{"compound": "CuNi2Ta", "space_group": "Pmmm", "method": "OFR2", "heat of formation [eV per atom]": -0.13}
{"compound": "rhombohedral CuLaO3", "method": "DFT (LDA)", "average DOS within approximately ±0.2 eV of the Fermi level [states/eV per atom]": 0.270}
{"compound": "Ag2YLaTe4", "space_group": "P21", "method": "r²SCAN+D3(BJ)", "effective mass of electrons [m_e]": 0.68}
{"compound": "SnMoO4", "space_group": "P213", "system": "ε_biax = +1.5% in the (001) plane", "method": "DD-RSH-CAM", "computed band gap [eV]": 4.90}